First-principles data

crystal & symmetry & system & method & valence band maximum below the vacuum level [eV] \\
\hline
GeSc2Te4 & No. 119 & (100) face, slab thickness = 8.7 Å & r2SCAN meta-GGA & 4.8 \\